Computed values

r2SCAN gives Tl2MoO4 (C2) a rigidity modulus of 10 GPa and a Young's modulus (Y) of 27 GPa.

r2SCAN predicts that MoPd3Pt3 (P63/m) has a rigidity modulus of 78 GPa and a Young's modulus (Y) of 212 GPa.

r2SCAN predicts that Cs2Li3GaO4 (Ibam) has a rigidity modulus of 28 GPa and a Young's modulus (Y) of 71 GPa.

r2SCAN gives La₅C₂Br₉ (P1̄, no. 2) a rigidity modulus of 15 GPa and a Young's modulus (Y) of 39 GPa.

r2SCAN predicts that Bi₃Hg₃Pu₂ (Pmmm, no. 47) has a rigidity modulus of 18 GPa and a Young's modulus (Y) of 49 GPa.

r2SCAN+rVV10 predicts that Al₈Te₁₂S₃ (C2/c, no. 15) has a rigidity modulus of 22 GPa and a Young's modulus (Y) of 53 GPa.

r2SCAN+rVV10 gives Hf₃LiN₄ (I4/mmm, no. 139) a rigidity modulus of 182 GPa and a Young's modulus (Y) of 438 GPa.

r2SCAN+rVV10 gives CuIn31P32 (P-43m) a rigidity modulus of 26 GPa and a Young's modulus (Y) of 69 GPa.

r2SCAN gives BiY₃Te₂ (C2/m, no. 12) a rigidity modulus of 32 GPa and a Young's modulus (Y) of 81 GPa.

r2SCAN predicts that TiMg₂O₄ (Ima2, no. 46) has a rigidity modulus of 78.4 GPa and a Young's modulus (Y) of 200 GPa.

r2SCAN+rVV10 gives BeHg₃Te₄ (I4̄2m, no. 121) a rigidity modulus of 18 GPa and a Young's modulus (Y) of 47 GPa.

r2SCAN+rVV10 predicts that WIrSb₄C₆O₆F₂₆ (P1, no. 1) has a rigidity modulus of 8 GPa and a Young's modulus (Y) of 20 GPa.

r2SCAN+rVV10 gives Pd₃Cs₂Te₄ (Fmmm, no. 69) a rigidity modulus of 8 GPa and a Young's modulus (Y) of 22 GPa.

r2SCAN+U predicts that Ru₂Ca₃O₇ (Cmc2₁, no. 36) has a rigidity modulus of 63 GPa and a Young's modulus (Y) of 166 GPa.

r2SCAN+rVV10 gives Pt₃Nb₂ (Immm, no. 71) a rigidity modulus of 114 GPa and a Young's modulus (Y) of 298 GPa.

r2SCAN predicts that Li2CuCoO4 (P2/m) has a rigidity modulus of 88 GPa and a Young's modulus (Y) of 221 GPa.